Computed values

Task: estimate the DFT-r2SCAN result for GdNpRu2 (space group P4/mmm).
Answer: ε2 at 3 eV excluding the intraband (Drude) term 21 and ε2 at 5 eV excluding the intraband (Drude) term 12

Task: estimate the DFT-r2SCAN result for AlZnCu (space group Pnma, orthorhombic).
Answer: D(EF) 0.28 per eV per atom

Q: What does DFT-r2SCAN give for Ti9C2N4 (space group P-3c1, trigonal)?
A: The formation energy from the elements is -1.34 eV/atom.

Q: What does r2SCAN+rVV10 give for MgAgRb2Cl5 (space group Cmc21, orthorhombic)?
A: The volume per atom is 26.9 Å³/atom.

Task: estimate the r2SCAN+rVV10 result for C7H6BrNO (space group P212121).
Answer: effective mass of electrons along the crystallographic a axis 3.8 m_0 and me* along b 17 m_0

Task: estimate the DFT-r2SCAN result for ordered Ag2Te0.5Se2.5 (space group I4/m, tetragonal).
Answer: modulus of elasticity in shear 22.6 GPa, Young modulus 61.0 GPa, negative ratio of transverse to axial strain 0.35, crystal density 7.24 g/cc, bulk modulus of elasticity 67.4 GPa and universal anisotropy 0.74

Q: What does r2SCAN+rVV10 give for C12H18Cd3N12O2S4 (space group P-1, triclinic)?
A: The second-order elastic constant C24 is 3.7 GPa, the second-order elastic constant C25 is -2.5 GPa, the second-order elastic constant C26 is -6.2 GPa, the second-order elastic constant C34 is -6.8 GPa, the second-order elastic constant C35 is 0.1 GPa and the second-order elastic constant C36 is 0.9 GPa.

Task: estimate the DFT-r2SCAN result for ordered Ni7Ga0.5Al0.5 (space group P4/mmm, tetragonal).
Answer: average Ni Bader charge -0.18 e, average Ga Bader charge 0.45 e and average Al Bader charge 2.03 e

Task: estimate the DFT-r2SCAN result for TlYS2O8 (space group P-3m1, trigonal).
Answer: number of electrons in occupied 3p states per S atom 1.2, band center ε_3p − E_VBM of occupied S states -5.94 eV, number of electrons in occupied 2p states per O atom 4.9 and band center ε_2p − E_VBM of occupied O states -2.59 eV

Q: What does r2SCAN+U+rVV10 give for CrSbF10 (space group P21/c, monoclinic)?
A: The number of electrons in occupied 2p states per F atom is 5.5 and the band center ε_2p − E_VBM of occupied F states is -2.65 eV.

Task: estimate the DFT-r2SCAN result for RhZr4Hf (space group C2/m, monoclinic).
Answer: minimum zirconium–rhodium bond distance d_min 2.67 Å, minimum Zr–Zr interatomic distance 2.88 Å and minimum hafnium–rhodium bond distance d_min 2.98 Å

Q: What does DFT-r2SCAN give for IrY2GeSi (space group C2/m, monoclinic)?
A: The net spin moment is 0.10 μB per atom.